Computed values

amorphous mixed oxide of indium, gallium and zinc in the atomic proportions 1:4:1, Ga atom (bonded to 4 O; 3.53 Å from the defect) at an O vacancy (charge 0; the missing O was bonded to 2 Ga and 1 Zn; nearest metals Ga at 1.5 Å, Ga at 1.6 Å, Zn at 2.7 Å, Ga at 3.0 Å and Ga at 3.5 Å) | r²SCAN (remark: not checked against measurements; a learned potential made the glass; with the core hole its sign may differ) | initial-state gallium 1s core-electron binding energy minus its mean value in the film without defects 0.04 eV | initial-state chemical shift of the Ga 1s XPS binding energy from the same atom's defect-free value -0.01 eV
an extra B atom in amorphous WN, mean over cells, no tunneling | RPBE + harmonic transition-state theory on rescaled r²SCAN geometries and vibrations (remark: not checked against measurements; a most stable site has a host atom moved to another place, and a lower one may have been missed; one hop may have a higher saddle; an unconverged hop may be higher; for H in metallic glasses such barriers are mostly above the measured ones; a learned potential made the glass; may be off by several orders of magnitude) | diffusion coefficient at 25 °C as log₁₀(D/(m²/s)) -56.9 | diffusion coefficient at 100 °C as log₁₀(D/(m²/s)) -46.8 | diffusion coefficient at 400 °C as log₁₀(D/(m²/s)) -28.8
Si–O scission in SiF3–OAl(OH)3⁻ by OH⁻ in aqueous solution (cluster model for Al-bearing silicate), 3 additional explicit H₂O, etchant at 1 mol L⁻¹, alternative pathway (associative) rather than the lowest found | PBE0-D3(BJ)/SMD//B3LYP-D4 (remark: this method missed its lab check; continuum solvation is poor at so high a charge; the metal has fewer neighbors than in many solids, so may react far more easily than its film; the metal may hold too few waters; forms with a further bridge, which can be much lower, were left out) | Gibbs free energy of activation ΔG‡ at 25 °C for the greatest climb from the reactants or any previously reached minimum 74.8 kJ/mol
Pd_5 adsorbed on pristine rutile TiO2(110), adsorption only, no surface reaction | r²SCAN+rVV10 (remark: this method missed its lab check; depends on the slab's thickness) | total energy difference, heaped or upright configuration minus flat-lying configuration -1.06 eV